* FeO6Sr2Ta in P4/mmm, no. 123, [100] axis strained uniaxially by +0.5%: DFT (PBEsol) electronic density of states near the Fermi level (within about 0.2 eV) 0.273 states/eV per atom, spin polarisation of the electronic states near the Fermi level -43.67 %, largest on-site spin moment 3.111 μ_B, strain energy per atom 0.284 meV/atom, uniaxial stress (tension positive) 1.548 GPa
* TaNbP2 in P-6m2: PBEsol+SOC electronic density of states near the Fermi level (within about 0.2 eV) 0.178 states/eV per atom, Fermi velocity averaged over the Fermi surface 3.161 10⁵ m/s
* Al2O6SnSr in P4/mmm, no. 123: r²SCAN+rVV10 (remark: doubtful) electronic density of states near the Fermi level (within about 0.2 eV) 0.123 states/eV per atom
* CNTiV in P4/mmm, no. 123: AM05 electronic density of states near the Fermi level (within about 0.2 eV) 0.514 states/eV per atom, Fermi velocity averaged over the Fermi surface 4.890 10⁵ m/s
* Au2Cd3Ni3 in Pmmm, no. 47, under biaxial strain of +1.6% in the (001) plane: DFT (PBE) (remark: doubtful) electronic density of states near the Fermi level (within about 0.2 eV) 0.421 states/eV per atom
* TiWAl6 in C2/m, on the lattice of TiWGa6: DFT (r2SCAN) electronic density of states near the Fermi level (within about 0.2 eV) 0.202 states/eV per atom
* LaHgAl3 in I4mm: DFT (r2SCAN) (remark: doubtful) electronic density of states near the Fermi level (within about 0.2 eV) 0.345 states/eV per atom
* AlN2Nb in P-3m1, no. 164, +2.4% biaxial strain in (0001), no Poisson relaxation: DFT (r2SCAN) electronic density of states near the Fermi level (within about 0.2 eV) 0.271 states/eV per atom, Fermi velocity averaged over the Fermi surface 4.457 10⁵ m/s, strain energy per atom 22.82 meV/atom, mean in-plane stress (negative in compression) 14.88 GPa
* N5Nb4Ti in I4/mmm, no. 139: DFT (LDA) electronic density of states near the Fermi level (within about 0.2 eV) 0.465 states/eV per atom
* L10 IrV, under biaxial strain of +0.75% in the (001) plane: WC electronic density of states near the Fermi level (within about 0.2 eV) 1.079 states/eV per atom, Fermi velocity averaged over the Fermi surface 4.406 10⁵ m/s
* C5Sn in P3m1, no. 156: DFT (PBEsol) electronic density of states near the Fermi level (within about 0.2 eV) 0.157 states/eV per atom
* Sn in Pm-3m, no. 221: DFT (r2SCAN) (remark: doubtful) electronic density of states near the Fermi level (within about 0.2 eV) 0.548 states/eV per atom
* AlLiNb2O6 in Pmm2, no. 25: DFT (PBEsol) electronic density of states near the Fermi level (within about 0.2 eV) 0.422 states/eV per atom
* CaCuO2 in P4/mmm: AM05 electronic density of states near the Fermi level (within about 0.2 eV) 0.182 states/eV per atom, Fermi velocity averaged over the Fermi surface 6.506 10⁵ m/s
* CeLaRu4 in F-43m, at 8 GPa: DFT (PBEsol) (remark: doubtful) electronic density of states near the Fermi level (within about 0.2 eV) 0.913 states/eV per atom
* Pd3Pt2RuSi3 in Pm, no. 6, [100] axis strained uniaxially by -2.25%: DFT (PBE) electronic density of states near the Fermi level (within about 0.2 eV) 0.401 states/eV per atom
* NaCl-type PPr: LAK electronic density of states near the Fermi level (within about 0.2 eV) 2.984 states/eV per atom, Fermi velocity averaged over the Fermi surface 0.536 10⁵ m/s, spin polarisation of the electronic states near the Fermi level 98.58 %, largest on-site spin moment 1.905 μ_B
* AgCrTe4Zr in P2/m, no. 10: DFT (r2SCAN) (remark: doubtful) electronic density of states near the Fermi level (within about 0.2 eV) 0.112 states/eV per atom, spin polarisation of the electronic states near the Fermi level 46.00 %
* MoTi2Al6 in C222: DFT (r2SCAN) electronic density of states near the Fermi level (within about 0.2 eV) 0.848 states/eV per atom
* WTiO4 in Cmmm, -1.5% biaxial strain in the (100) plane, other dimensions held: DFT (PBE) electronic density of states near the Fermi level (within about 0.2 eV) 0.591 states/eV per atom, strain energy per atom 9.360 meV/atom, mean in-plane stress (negative in compression) -9.499 GPa
* CoMnPt6 in P4/mmm, no. 123: revTPSS electronic density of states near the Fermi level (within about 0.2 eV) 0.938 states/eV per atom, spin polarisation of the electronic states near the Fermi level -3.24 %, largest on-site spin moment 3.868 μ_B
* CoFe2Mn in P2/m, no. 10: DFT (r2SCAN) electronic density of states near the Fermi level (within about 0.2 eV) 0.559 states/eV per atom, Fermi velocity averaged over the Fermi surface 3.650 10⁵ m/s, spin polarisation of the electronic states near the Fermi level -38.27 %, largest on-site spin moment 3.220 μ_B
* LiRh in P-6m2, no. 187, under biaxial strain of -1% in the (0001) plane: DFT (LDA) electronic density of states near the Fermi level (within about 0.2 eV) 0.694 states/eV per atom, Fermi velocity averaged over the Fermi surface 4.680 10⁵ m/s, strain energy per atom 3.631 meV/atom, mean in-plane stress (negative in compression) -4.849 GPa
* BiFe2O6Sc in R3, no. 146, spin-restricted: DFT (LDA) electronic density of states near the Fermi level (within about 0.2 eV) 0.852 states/eV per atom
* NiCuAl2 in P4mm, on the lattice of PtCuAl2: BLYP electronic density of states near the Fermi level (within about 0.2 eV) 0.484 states/eV per atom, Fermi velocity averaged over the Fermi surface 6.754 10⁵ m/s
* C2Ge2HfSi3 in P3m1, no. 156, external pressure of 12 GPa: DFT (PBE) electronic density of states near the Fermi level (within about 0.2 eV) 0.414 states/eV per atom
* Cu2ScTi in P4/mmm, no. 123, under biaxial strain of -2.4% in the (001) plane: DFT (r2SCAN) electronic density of states near the Fermi level (within about 0.2 eV) 0.807 states/eV per atom, Fermi velocity averaged over the Fermi surface 3.005 10⁵ m/s, spin polarisation of the electronic states near the Fermi level 23.25 %, largest on-site spin moment 0.484 μ_B
* Se2Ti, 2D sheet, lattice parameters set to GeSe2 values: r²SCAN+rVV10 electronic density of states near the Fermi level (within about 0.2 eV) 0.162 states/eV per atom
* CTiW in P3m1, no. 156: r²SCAN+rVV10 electronic density of states near the Fermi level (within about 0.2 eV) 0.238 states/eV per atom, Fermi velocity averaged over the Fermi surface 2.364 10⁵ m/s
* Ge3C in P-4m2: DFT (r2SCAN) electronic density of states near the Fermi level (within about 0.2 eV) 0.080 states/eV per atom
* SrHg2SnO5 in P3m1: PBE+D3(BJ) (remark: doubtful) electronic density of states near the Fermi level (within about 0.2 eV) 0.120 states/eV per atom
* rock-salt CSi in Fm-3m, no. 225: MS2 electronic density of states near the Fermi level (within about 0.2 eV) 0.110 states/eV per atom